{"formula": "CuZnBi", "sg": "Cmcm", "case": "sheet, 1 layer", "xc": "HSE06+D3(BJ)", "calculated bandgap energy [eV]": 0.00}
{"formula": "Nb4Si4Bi3Sb", "sg": "I4mm", "xc": "SG4", "calculated bandgap energy [eV]": 0.00}
{"formula": "BaAgSi", "sg": "Immm", "xc": "PBEsol", "density of states within about 0.4 eV of the Fermi energy [states/eV per atom]": 0.624}
{"formula": "SrZrGeO5", "sg": "C2/c", "case": "neutral oxygen vacancy (site 1 of 3), 32-atom supercell, referenced to the pure elements", "xc": "HSE06", "remark": "doubtful: it includes the strain energy of another functional's geometry", "energy of formation [eV]": 7.03}
{"formula": "TiTa2Te4", "sg": "C2/m", "xc": "PBEsol+SOC", "calculated bandgap energy [eV]": 0.00}
{"formula": "AgBS2", "sg": "P21", "case": "(001) surface, t_film = 14.2 Å", "xc": "HSE06", "calculated direct band gap [eV]": 2.208}
{"formula": "PbSn2S2Se", "sg": "Cmc21", "case": "(110) surface, t_film = 17.0 Å", "xc": "PBEsol", "remark": "doubtful: the cells may differ in a second way, such as a distortion that only some of them made, so their differences needn't come from the stated change", "surface energy γ [J m⁻²]": 0.11}
{"formula": "Sr2Ta2O7", "sg": "C2/m", "xc": "PBEsol", "polycrystalline shear wave velocity [km/s]": 2.149, "elastic Debye temperature θ_D [K]": 277.2}
{"formula": "MgLaCu", "sg": "P-62m", "case": "(10-10) surface, t_film = 19.8 Å", "xc": "r2SCAN", "density of states within about 0.2 eV of the Fermi energy [states/eV per atom]": 0.936}
{"formula": "Ti3PtC2", "sg": "P63/mmc", "case": "boron atom occupying a carbon lattice site, 1-in-16 replacement", "xc": "r2SCAN", "density of states within about 0.4 eV of the Fermi energy [states/eV per atom]": 0.518}
{"formula": "YAg2Al2", "sg": "P4/nmm", "xc": "PET-OMAD-S (machine-learned potential)", "remark": "without LO-TO splitting", "highest phonon wavenumber at q = 0 (without LO–TO splitting) [1/cm]": 335}
{"formula": "Sr3CaIr2Au2In8", "sg": "Cm", "xc": "PET-OMat-S (machine-learned potential)", "isotropic shear modulus μ (Hill approximation) [GPa]": 22.16, "VRH Young's modulus [GPa]": 58.37, "max. Γ phonon freq. (computed cell) [1/cm]": 156.3, "mixing energy relative to Sr2IrAuIn4 and Ca2IrAuIn4 in the Amm2 structure [meV atom⁻¹]": 0.125, "Poisson's ratio from the Hill-averaged bulk and shear moduli": 0.317, "isotropic aggregate V_P [km/s]": 3.164}
{"formula": "GaAl3N2P2", "sg": "P3m1", "case": "boron atom occupying a gallium lattice site, 1-in-4 replacement", "xc": "HISS", "calculated largest gap near E_F [eV]": 1.160, "calculated energy gap between occupied and unoccupied states [eV]": 1.160}
{"formula": "Mg3CdPt6Si2", "sg": "R3m", "xc": "PBEsol", "mixing energy relative to Mg2Pt3Si and Cd2Pt3Si in the R-3m structure [meV atom⁻¹]": -6.332}
{"formula": "Cs2MgCdAs2", "sg": "P-4m2", "xc": "PET-OMat-S (machine-learned potential)", "volume per atom [Å3/atom]": 32.9}
{"formula": "Sc6In2N", "sg": "Fm-3m", "case": "neutral scandium vacancy, 36-atom supercell", "xc": "HSE06", "density of states within about 0.4 eV of the Fermi energy [states/eV per atom]": 0.700}